Calculated properties

When the point defect Zn(Te)[0] (site 4 of 4) in Cd2Zn3SeTe4 (space group Cm, No. 8) (30-atom cell, from the pure elements) is calculated with PET-OMat-S (machine-learned potential), the energy of formation is 3.15 eV.

We ran PET-OMat-S (machine-learned potential) on a neutral Sc vacancy (site 3 of 3) in Sc5InN6 (space group P-3m1) (48-atom cell, from the pure elements) and found that its energy of formation is 9.11 eV.

When the point defect C(i)[0] in Sc6CdIn intermetallic (space group P-6m2, No. 187) (24-atom cell, from the pure elements) is calculated with DFT-PBEsol, the energy of formation is -2.00 eV.

We ran MACE-MPA-0+D3(BJ) (machine-learned potential) on a neutral B interstitial in Na3BN2 (space group P21/c) (24-atom cell, from the pure elements) and found that its energy of formation is 2.23 eV.